{"formula": "monoclinic HfO2", "sg": "P21/c", "case": "interstitial Ag, net spin 0 μB at charge +1 and 1 μB at charge 0", "xc": "r²SCAN", "remark": "one charge is never the lowest (negative U); such values missed their lab check", "relaxation energy (charge +1, from the geometry of charge 0) [eV]": 0.99, "Huang Rhys factor (charge +1, from the geometry of charge 0)": 27, "effective phonon energy (charge +1, along the +1/0 configuration coordinate) [meV]": 30, "effective phonon energy (charge 0, along the +1/0 configuration coordinate) [meV]": 27}